Simulation summary

gas-phase reaction ZnMe(OSiH3) → ZnMe + OSiH3 | ωB97M-V//PBE0-D3(BJ) (remark: not checked against measurements) | bond dissociation enthalpy, ΔH_298 451.0 kJ mol⁻¹ | reaction Gibbs energy, Δ_rG, at T = 298 K and p = 1 bar 410 kJ mol⁻¹ | reaction Gibbs energy, Δ_rG, at T = 500 K and p = 1 bar 380 kJ mol⁻¹ | reaction Gibbs energy, Δ_rG, at T = 700 K and p = 1 bar 349 kJ mol⁻¹
Si0.5Ge0.5(100)-(2×1), with one H on each dimer atom, etch step (*GeH)(*Si)2SiH + HCl(g) → (*GeH)(*Si)SiHCl + *SiH (HCl breaking the Si-Si back bond), at the Si that starts bonded to H at 1.49, Si at 2.35, Si at 2.36 and Ge at 2.46 Å, whose 2.36 Å bond breaks, 1.22 nm² cell | RPBE//r2SCAN+rVV10 (remark: r2SCAN+rVV10 missed its lab check on barriers; a lower path may exist; one random arrangement of the alloy) | activation energy E_a with respect to the adsorbed reactant state 1.61 eV | relative TS energy (separated reactants = 0) 1.77 eV | back-reaction barrier 1.64 eV | overall forward barrier (maximum energy rise between any two states in reaction order) 1.77 eV